Calculated properties

| Formula | Space group | Theory | Surface energy per unit area [J/m²] |
|---|---|---|---|
| MgZrO<sub>3</sub>(01-15) | R-3 | r²SCAN | 1.27 |